compound, space group, theory, result
WBa6H6O6, R-3, DFT-HSE06, theoretical energy gap 3.1 eV
PtSiS(1 1 0) surface, P2_13, r2SCAN+rVV10, surface formation energy 1.8 J m⁻²